DFT results

| compound | symmetry | method | result |
|---|---|---|---|
| CuInHfS3 | Cmcm, no. 63 | r²SCAN | quadrupole coupling size (In) 42.5 MHz; highest NQR line (In) 7.05 MHz; field gradient Vzz (Hf) 8.35 ×10²¹ V/m²; field gradient's asymmetry (Hf) 0.18; quadrupole coupling size (Hf) 680 MHz; highest NQR line (Hf) 145 MHz |
| Ti4VBi2 | I4/mcm | r²SCAN | quadrupole coupling size (V) 2.37 MHz; highest NQR line (V) 0.507 MHz; field gradient Vzz (Bi) 26.2 ×10²¹ V/m²; field gradient's asymmetry (Bi) 0.79; quadrupole coupling size (Bi) 267 MHz; highest NQR line (Bi) 42.2 MHz |